{"compound": "monoclinic BiBa2Sb3", "space_group": "C2/m, no. 12", "method": "MACE-MPA-0 (machine-learned potential)", "remark": "doubtful", "volume per atom [Å³ per atom]": 34.6}